Calculated properties

According to r2SCAN-D4//ωB97X-D3(BJ), gaseous Zr(OMe)4(NCMe) (name: (acetonitrile)tetramethoxozirconium) (remark: not checked against measurements; the ion may have a lower form) has an electron affinity (adiabatic, anion rearranged) of 0.45 eV.

At the RPBE at r2SCAN's lattice level, the (Be_{In}–Sn_{In}) defect complex in indium phosphide (InP) (charge 0, Cs symmetry, local vibrational mode: the 3rd highest of 6) shows a harmonic vibrational frequency (64-site supercell, single k-point) of 427 cm-1.

According to r2SCAN meta-GGA, a Ga atom (bonded to 4 O; 3.03 Å from the defect) at interstitial H (charge -1; as a hydroxyl; nearest metals Ga at 2.6 Å, In at 2.7 Å, In at 2.7 Å, In at 2.8 Å and Ga at 3.0 Å) in amorphous InGaO_x (In/Ga = 2/1) (remark: not checked against measurements; a learned potential made the glass; it may ionize in a larger cell; metals trap two of the electrons, and in HSE06 such forms are almost never as stable as charge +1; without the cell's charged background, about 0.2 eV higher per unit of positive charge; with the core hole its sign may differ) has a ΔE_B(Ga 1s, initial state) with respect to the pristine-film Ga average of 0.17 eV and an initial-state ΔBE(Ga 1s) vs. the same atom without the defect of 0.17 eV.

At the RPBE ΔSCF on r2SCAN+rVV10 geometries level, a surface Rh atom (bonded to H and 9 Rh; level with the adsorbate-free surface's top heavy atom; one of 3 alike) beside the adsorbed product of the step Et* → CH2=CH2* + H* (earlier: Et is adsorbed alone) on bare Rh(111) slab (areal coverage of 1.01 per square nanometer) (remark: the product may have lower forms) shows a binding energy of the Rh 3d5/2 photoemission line (zero at the Fermi level, calibrated using one measured line) of 306.77 eV and a Rh 3d5/2 binding energy shift relative to the substrate peak of -0.45 eV.